* AcAl2 [P63/mmc]: r2SCAN, from the optical spectrum plasma frequency ωp of the free electrons 3.96 eV